Calculated properties

BiICl2 (C2/m) / r²SCAN+rVV10 / magnitude of e²qQ/h at the I site 656 MHz / I NQR frequency ν_NQR (highest line) 196 MHz / main component Vzz of the EFG tensor at Cl -10.3 ×10²¹ V/m² / Cl-site field-gradient asymmetry parameter 0.29 / magnitude of e²qQ/h at the Cl site 20.3 MHz / Cl NQR frequency ν_NQR (highest line) 10.3 MHz
V₂AlN (P6₃/mmc) / r2SCAN meta-GGA / magnitude of e²qQ/h at the Al site 12.9 MHz / Al NQR frequency ν_NQR (highest line) 3.88 MHz / main component Vzz of the EFG tensor at N 0.35 ×10²¹ V/m² / N-site field-gradient asymmetry parameter 0.44 / magnitude of e²qQ/h at the N site 0.175 MHz / N NQR frequency ν_NQR (highest line) 0.150 MHz
Bi₂V₃S₆ (P6₃/mcm) / r2SCAN meta-GGA / magnitude of e²qQ/h at the V site 5.70 MHz / V NQR frequency ν_NQR (highest line) 1.18 MHz
CuScSnSe3 (P21/m) / r2SCAN meta-GGA / magnitude of e²qQ/h at the Sc site 5.26 MHz / Sc NQR frequency ν_NQR (highest line) 1.02 MHz / main component Vzz of the EFG tensor at Sn -4.65 ×10²¹ V/m² / Sn-site field-gradient asymmetry parameter 0.46
RbNaTeBr₆ (P312) / r²SCAN+rVV10 / magnitude of e²qQ/h at the Br site 291 MHz / Br NQR frequency ν_NQR (highest line) 146 MHz
Ba₂MgB₂S₆ (C2/m) / r2SCAN meta-GGA / magnitude of e²qQ/h at the Mg site 9.73 MHz / Mg NQR frequency ν_NQR (highest line) 2.88 MHz / main component Vzz of the EFG tensor at B 2.46 ×10²¹ V/m² / B-site field-gradient asymmetry parameter 0.00 / magnitude of e²qQ/h at the B site 2.41 MHz / B NQR frequency ν_NQR (highest line) 1.20 MHz
Y₃Ga₃AlGe₂ (P6̄2m) / r2SCAN meta-GGA / magnitude of e²qQ/h at the Ge site 55.2 MHz / Ge NQR frequency ν_NQR (highest line) 9.21 MHz
MgAuZn₂ (Cmcm) / r2SCAN meta-GGA / magnitude of e²qQ/h at the Zn site 9.43 MHz / Zn NQR frequency ν_NQR (highest line) 2.57 MHz
Cu2InGeTe4 (I-42m) / r²SCAN+rVV10 / magnitude of e²qQ/h at the In site 35.5 MHz / In NQR frequency ν_NQR (highest line) 5.92 MHz / main component Vzz of the EFG tensor at Ge -0.39 ×10²¹ V/m² / Ge-site field-gradient asymmetry parameter 0.00 / magnitude of e²qQ/h at the Ge site 1.84 MHz / Ge NQR frequency ν_NQR (highest line) 0.306 MHz
C₂₁H₁₃ClO (P1̄) / r²SCAN+rVV10 / magnitude of e²qQ/h at the Cl site 67.4 MHz / Cl NQR frequency ν_NQR (highest line) 33.8 MHz
CaZrMn₄Si₄ (P4/mmm) / r2SCAN meta-GGA / magnitude of e²qQ/h at the Zr site 18.2 MHz / Zr NQR frequency ν_NQR (highest line) 5.47 MHz / main component Vzz of the EFG tensor at Mn 1.86 ×10²¹ V/m² / Mn-site field-gradient asymmetry parameter 0.30 / magnitude of e²qQ/h at the Mn site 14.8 MHz / Mn NQR frequency ν_NQR (highest line) 4.37 MHz
Rb₃AuHCl (P2₁/m) / r²SCAN+rVV10 / magnitude of e²qQ/h at the Cl site 0.720 MHz / Cl NQR frequency ν_NQR (highest line) 0.360 MHz